First-principles data

Crystal; Space group; Method; Average nearest-neighbor distance around Ta (CN = 2) [angstrom]
ReS4Ta3Te4; Pm; PBE+D3(BJ); 2.449